Calculated properties

- CrSn(SO4)2 [C2/m]: hybrid DFT (HSE06) computed direct band gap 3.19 eV, computed E_g^SOC 3.14 eV
- InBS2 [No. 166]: hybrid DFT (HSE06) computed direct band gap 2.31 eV, computed E_g^SOC 2.18 eV
- SnAg2SrF8 [No. 10]: hybrid DFT (HSE06) computed direct band gap 3.28 eV, computed E_g^SOC 3.23 eV, computed direct band gap with SOC 3.23 eV
- Re3K2Se6 [No. 15]: hybrid DFT (HSE06) computed direct band gap 1.95 eV, computed E_g^SOC 1.88 eV, computed direct band gap with SOC 1.88 eV
- U3O8 [No. 40]: hybrid DFT (HSE06) computed direct band gap 2.88 eV
- Hf2CaSrO6 [No. 44]: DFT (r2SCAN) computed direct band gap 4.70 eV, computed E_g^SOC 4.65 eV
- IrRbCs2Cl6 [No. 225]: hybrid DFT (HSE06) computed direct band gap 3.65 eV, computed E_g^SOC 3.44 eV, computed direct band gap with SOC 3.44 eV
- MgCa2BaSi2O8 [No. 147]: hybrid DFT (HSE06) computed direct band gap 7.05 eV, computed E_g^SOC 6.93 eV
- ZnCd2Hg2Se5 [No. 119]: hybrid DFT (HSE06) computed direct band gap 0.78 eV, computed E_g^SOC 0.66 eV, computed direct band gap with SOC 0.66 eV
- ordered Na0.625Li0.375Br [No. 166]: DFT (r2SCAN) computed direct band gap 5.20 eV
- Rb3KCr2Cl9 [P-3m1]: hybrid DFT (HSE06) computed direct band gap 0.55 eV
- Rb2Cs2OCl2 [No. 139]: hybrid DFT (HSE06) computed direct band gap 2.08 eV, computed E_g^SOC 2.08 eV
- CuLi2P4O12 [No. 2]: r²SCAN+U computed direct band gap 2.95 eV
- AlIrMnTa [No. 216]: hybrid DFT (HSE06) computed direct band gap 1.50 eV, computed E_g^SOC 0.96 eV, computed direct band gap with SOC 1.38 eV
- C10H9N3OS [P-1]: hybrid DFT (HSE06) computed direct band gap 3.69 eV, computed E_g^SOC 3.68 eV
- TaAg3S4 [No. 31]: hybrid DFT (HSE06) computed direct band gap 2.63 eV, computed E_g^SOC 2.38 eV, computed direct band gap with SOC 2.59 eV
- MoInMnF6 [No. 163]: hybrid DFT (HSE06) computed direct band gap 4.01 eV
- ZrP2S6 [R3]: hybrid DFT (HSE06) computed direct band gap 2.78 eV, computed E_g^SOC 2.70 eV
- KBi(C2O4)2·5H2O [No. 43]: hybrid DFT (HSE06) computed direct band gap 4.24 eV, computed E_g^SOC 4.11 eV, computed direct band gap with SOC 4.11 eV
- Tl2V5O13 [I4mm]: hybrid DFT (HSE06) computed direct band gap 2.59 eV, computed E_g^SOC 2.56 eV
- PuGdBa2O6 [No. 225]: r²SCAN+U computed direct band gap 2.03 eV, computed E_g^SOC 2.02 eV
- beta-Ca2(SO4)2·H2O: hybrid DFT (HSE06) computed direct band gap 7.65 eV, computed E_g^SOC 7.65 eV
- Sn2CaBa2 [No. 12]: hybrid DFT (HSE06) computed direct band gap 0.21 eV, computed E_g^SOC 0.09 eV, computed direct band gap with SOC 0.22 eV
- CuCaBa3Si6O17 [No. 40]: hybrid DFT (HSE06) computed direct band gap 4.99 eV